Q: What does GGA-PBE give for ordered Cd0.5Zn0.5PtF6 in P-1, triclinic ((001) biaxial strain, ε = -3%) (remark: doubtful)?
A: The CBM effective mass is 2.39 mₑ.

Q: What does GGA-PBEsol give for ordered ZnIn0.5Al1.5O4 in R-3m, rhombohedral?
A: The CBM effective mass is 0.30 mₑ.

When GeBi4Te7 (P-3m1) is measured, the electron mass is 0.27 m_e (298 K, conductivity mass, strongly degenerate n-type, plasma-edge reflectivity).
Task: estimate the DFT-LDA result for GeBi4Te7 in P-3m1, trigonal.
Answer: CBM effective mass 0.11 mₑ

Q: What does RPBE give for Pb2BiNbO6 in Amm2 (remark: doubtful: it relaxed to a cell whose proportions differ from the given one's by over 8%)?
A: The CBM effective mass is 0.52 mₑ.

Task: estimate the SCAN result for Zr2Si2SO7 in Cm, monoclinic.
Answer: CBM effective mass 1.76 mₑ

Q: What does GGA-PBE give for RbO4Cl in F-43m, cubic ((001) biaxial strain, ε = +2.4%)?
A: The CBM effective mass is 0.59 mₑ.

Q: What does GGA-PBE give for K3P in P6_3/mmc, hexagonal (under +3.6% shear between [1-100] and [0001]) (remark: doubtful: the gap is so narrow that the bands may be inverted)?
A: The CBM effective mass is 0.11 mₑ.

When GaP (F-43m) is measured, the electron mass is 0.25 m_e (n-type, cyclotron mass, B along [100], pulsed-field cyclotron resonance).
Q: What does DFT-LDA give for GaP in R-3m (at 8 GPa)?
A: The CBM effective mass is 0.27 mₑ.

Task: estimate the r²SCAN result for HfZr2O6 in P-3m1, trigonal (at p = 10 GPa).
Answer: CBM effective mass 0.91 mₑ

Task: estimate the DFT-LDA result for γ-Ge3N4 in Fd-3m (-1% uniaxial strain along [110]).
Answer: CBM effective mass 0.39 mₑ

Task: estimate the optB88-vdW result for Y6ScInN8 in P2/m (+0.5% biaxial strain in the (001) plane).
Answer: CBM effective mass 0.25 mₑ

Task: estimate the LAK result for ordered Sn0.5Si0.5O2 in P2, monoclinic (uniaxial strain ∥ [010]: -3%).
Answer: CBM effective mass 0.46 mₑ

Q: What does WC give for c-ZrO2?
A: The CBM effective mass is 0.80 mₑ.

Q: What does r2SCAN+SOC give for WSnO5 in Pmc2_1, orthorhombic (uniaxial strain ∥ [001]: +2%)?
A: The CBM effective mass is 1.24 mₑ.

Q: What does GGA-PBEsol give for calcite (CaCO3)?
A: The CBM effective mass is 1.73 mₑ.

Task: estimate the GGA-PBE result for ordered Sn0.5Ge0.5O2 in P2_1/c, monoclinic (+3% equibiaxial strain in (001), other strain components zero) (remark: doubtful: the gap is so narrow that the bands may be inverted).
Answer: CBM effective mass 0.15 mₑ

Task: estimate the DFT-LDA result for a nanosheet of SnSe.
Answer: CBM effective mass 0.08 mₑ

Q: What does PBE+D3(BJ) give for HgPbTe2 in R3m, rhombohedral ((0001) biaxial strain, ε = +2.4%)?
A: The CBM effective mass is 0.25 mₑ.

Task: estimate the GGA-PBEsol result for ZnBa2H6 in I4/mmm, tetragonal.
Answer: CBM effective mass 0.43 mₑ

Task: estimate the r²SCAN result for LaHf2TaO8 in I-4 (on the lattice of LuHf2TaO8).
Answer: CBM effective mass 1.91 mₑ

Q: What does LDA (VWN) give for SnZrHf2O8 in C2/m, monoclinic?
A: The CBM effective mass is 1.25 mₑ.

Q: What does GGA-PBEsol give for ordered Ge0.5Si0.5OS in C2, monoclinic (under +0.75% shear between [010] and [100]) (remark: doubtful)?
A: The CBM effective mass is 0.93 mₑ.

Task: estimate the PBE+U result for ZnSiN2 in P21/c (-1% biaxial strain in the (001) plane).
Answer: CBM effective mass 0.32 mₑ

Task: estimate the GGA-PBE result for FeBi2LaO6 in R3, rhombohedral (remark: doubtful).
Answer: CBM effective mass 3.82 mₑ